Calculated properties

fivefold-coordinated site on ScF3(100), ligand transfer F* + BCl3 → Cl* + BFCl2, which hands Cl to a top Sc atom (originally bonded to 5 F), 1.62 nm² cell by ωB97M-V//r2SCAN+rVV10 (remark: not checked against measurements) → ΔE of the deepest bound state found vs. the separated reactants -2.15 eV, reaction energy from the most strongly bound state found to the separated products 1.53 eV
zinc-blende GeSi (F-43m), Ir on Si's site by hybrid DFT (HSE06) (remark: unreliable, as a larger cell changes the relaxation energy greatly) → Franck–Condon shift for electron capture at charge +1 0.18 eV, ⟨ħω⟩ (e⁻ capture, initial q = +1) 29 meV